Simulation summary

When V5Fe (space group P4/mmm) (on the lattice of Ta5Fe) is calculated with DFT-PBEsol (remark: doubtful), the lowest ω<sub>opt</sub>(Γ) (< 0 if imaginary) is 72.29 1/cm.

We ran DFT-PBEsol on half-Heusler LiZnAs (space group F-43m) (at 4.5 GPa) and found that its lowest ω<sub>opt</sub>(Γ) (< 0 if imaginary) is 204.9 1/cm and its signed birefringence (n<sub>ε</sub> − n<sub>ω</sub>) is 0.000.

We ran AM05 on Li3 Tl1 (space group Fm-3m, No. 225) (3 GPa) and found that its lowest ω<sub>opt</sub>(Γ) (< 0 if imaginary) is 225.2 1/cm.

When Ba5Au2O8 (space group I4/mmm) is calculated with DFT-r2SCAN, the lowest ω<sub>opt</sub>(Γ) (< 0 if imaginary) is 60.65 1/cm.